First-principles data

MS-PBEl run on Fe13Co2Ni (P4/mmm) finished: electronic density of states near the Fermi level (within about 0.4 eV) = 0.608 states/eV per atom, spin polarisation in the vicinity of the Fermi level = -20.84 %, highest spin magnetic moment among all atomic sites = 2.711 Bohr magnetons
PBEsol run on TlRbI2 (#166) (remark: doubtful: it relaxed to a cell whose proportions differ from the given one's by over 8%) finished: V/N = 44.7 A^3/atom
PBEsol run on Ta2CN (#187), (11-20)-oriented surface, 4.5 Å film finished: surface energy σ = 3.25 J m⁻²
PBEsol run on GaFe3Ta2 (#194), (10-10)-oriented surface, 4.2 Å film finished: magnetic moment per atom = 0.72 Bohr magnetons per atom
r2SCAN run on Ca2CsO6I (#146) finished: crystallographic density D_x = 4.481 g/cm3, nearest-neighbor distance averaged over all atoms = 2.061 angstrom, lattice parameter along the a axis = 5.892 angstrom, unit-cell parameter c = 16.12 angstrom, average bond length from Ca to its 6 closest atoms = 2.423 angstrom
WC run on CuPd2Mg (#12), Zn incorporated on the Cu sublattice, 1 in 8 finished: electronic density of states near the Fermi level (within about 0.4 eV) = 0.242 states/eV per atom
r2SCAN+D4 run on ordered ZnSe0.5Te0.5 (#156), In incorporated on the Zn sublattice (next to 1 Se and 3 Te), 1 in 18 (remark: doubtful) finished: substitutional energy = 1.54 eV
HSEsol run on BeHg5Te6 (Cm), (010) surface, 13.5 Å film finished: theoretical band gap = 1.16 eV